First-principles data

| Compound | Symmetry | Case | Theory | Remark | Result |
|---|---|---|---|---|---|
| LiSi6N4 | Cc | - | r2SCAN | - | calculated band gap 0.97 eV |
| hexagonal KBa5Po(BO3)3 | P6_3mc | - | HSE06 | - | net spin moment 0.00 μ_B/atom |
| orthorhombic TiTcSi | Pnma | - | r2SCAN | - | density 6.66 g/cm³; signed distance to the hull of all other phases (positive above) 156 meV per atom; cohesive energy 5.95 eV per atom; density of states at the Fermi level 0.55 per eV per atom |
| monoclinic CaCo2Te3O8Cl2 | P2_1/c | - | r2SCAN+U+rVV10 | - | formation enthalpy -1.54 eV per atom |
| trigonal Ba8LaZn3Ta6O27 | P-31m | neutral O vacancy, at the O-rich extreme | r2SCAN | - | E_f 5.58 eV |
| orthorhombic ordered W0.5Mo0.5 | Cmmm | (110) face | r2SCAN | - | surface energy σ 3.44 J m⁻² |
| cubic Ag12RuO4(PO4)3 | F23 | - | r2SCAN | the magnetic order is undecided | largest site-resolved magnetic moment 0.48 Bohr magnetons; magnetization 0.03 T; energy gain of the FM state over the most stable alternative spin configuration 2 meV per magnetic atom |
| monoclinic LiHgGaS3 | Cc | (110) face | r2SCAN | - | surface energy σ 0.42 J m⁻² |
| orthorhombic Sr2FeScO5 | Pmc2_1 | - | r2SCAN+U | - | energy gain of the FM state over the most stable alternative spin configuration -119 meV per magnetic atom |
| trigonal CuAl5TeS7 | P-3m1 | - | r2SCAN+rVV10 | - | density 3.15 g/cm³; signed distance to the hull of all other phases (positive above) 38 meV per atom; cohesive energy 4.41 eV per atom |
| tetragonal Pb4LaTe5 | I4/mmm | - | r2SCAN | - | bulk modulus 43 GPa |
| tetragonal Nb2MoO3 | P4/mmm | (100) face | PBEsol | - | surface energy σ 1.69 J m⁻² |
| hexagonal Cs2Sc6S9 | P-62m | NSP calculation | r2SCAN+rVV10 | - | V/N 23.9 Å³ per atom |
| cubic Zr3Ni6Al2 | Im-3m | ion: Ni, by: vacancy, directions: 1 | r2SCAN (on a learned potential's structures, which DFT didn't relax again where its forces were small, with any size correction from that potential's own relaxations) | - | activation energy for nickel migration by the vacancy mechanism along the most favourable path 1.20 eV |
| orthorhombic CsTbTeI2 | Pnma | - | HSE06 | 4f levels left out | calculated minimum direct band gap 2.76 eV |
| cubic CoIr14Ga16 | Fm-3m | neutral Ir vacancy | r2SCAN | - | M_tot(with vacancy) − M_tot(pristine) 0.00 Bohr magnetons |
| monoclinic NaAu3Zr2O6 | C2/m | - | r2SCAN | - | V/N 14.8 Å³ per atom |
| trigonal Ti6Sn2O | P-3m1 | (20-21) face | r2SCAN | - | work function Φ 3.88 eV |
| Sc2WAl3 | P4332 | (110) surface | r2SCAN | - | surface energy σ 1.60 J m⁻² |
| Be3AlN3 | R3m | (11-20) surface | r2SCAN | - | surface energy σ 2.26 J m⁻² |
| monoclinic Y3SiTe6 | C2/m | - | HSE06 | - | calculated band gap 1.69 eV |
| rhombohedral Mn2GaC | R-3m | - | r2SCAN | - | modulus of elasticity in shear 93 GPa; elastic modulus (E) 234 GPa |
| orthorhombic Sc2ZrCo | Pnma | - | r2SCAN | - | V/N 20.2 Å³ per atom |
| LaPd2Sb2 | P4/nmm | (102) surface | r2SCAN | - | surface energy σ 0.86 J m⁻² |